rev-vdW-DF2 run on atomic C adsorbed on Al/Cu-terminated θ-CuAl2(101) (remark: this method missed its lab check; the surface itself rearranges) finished: E_f (vs. CH4(g), H2(g)) = 2.19 eV
r2SCAN+rVV10 run on monolayer MoSe2 with an adsorbed Bi_3 cluster, energetically best mounded or standing shape finished: shortest Bi-Bi distance in the cluster = 2.86 Å, closest contact with a surface Se atom = 3.51 Å, overall charge state of the cluster from Bader charge analysis = 0.18 e, ms of the cluster (Hirshfeld, net) = 2.5 μB, adhesion energy of the cluster to the support, without cluster relaxation energy (positive = attractive) = 0.67 eV
r2SCAN run on N3Ta4 [I4/mmm, No. 139], Pd_i diffusion, NaCl-derived structure with ordered structural vacancies finished: palladium Bader net charge in the minimum-energy state = -1.28 e, magnetic moment of Pd in the lowest-energy state = 0 μB, ground-state relaxation volume = 16.2 Å³, shortest Pd-Ta distance in the lowest-energy state = 2.39 Å, shortest Pd-N distance in the lowest-energy state = 3.07 Å
r2SCAN+rVV10//rev-vdW-DF2 run on Rh(cod)(Cp)* → Rh(cyclo[CCHCHCHCH])(cod)* + H* on Rh(211), cod: 1,5-cyclooctadiene (remark: the same calculation in rev-vdW-DF2 missed its lab check; an adsorbate's ring lies on the surface, and has nearly left its metal; the slab's lower magnetic state isn't used) finished: transition-state energy relative to the adsorbed reactant = 0.38 eV